Calculated properties

- interstitial H atom near the interface of an Al₂O₃ layer on Ge(001), 0.3 Å into the Ge from interface 2, the lower (001) face of Ge against Al2O3, bonded to 1 O at charge +1, bonded to 1 O at charge -1: TASK (remark: one site in one model; shallow levels aren't counted; the H stays a proton, with its electrons on the stack's own atoms; its depth differs with its charge) stable charge state q for EF = EV (Ge) 1 e, stable charge state at the Ge CBM -1 e
- Ge vacancy near the SiO₂/Ge(001) interface, Δz = 4.9 Å into Ge from interface 1, site with coordination 4 (all Ge): TASK (remark: one site in one model; shallow levels aren't counted) stable charge state q for EF = EV (Ge) -1 e, stable charge state at the Ge CBM -3 e
- substitutional P on the Ge site near the Ge(001) surface covered with GeO₂, 3.6 Å on the germanium side of interface no. 1: HSE (remark: one site in one model; shallow levels aren't counted) stable charge state q for EF = EV (Ge) 1 e, stable charge state at the Ge CBM -1 e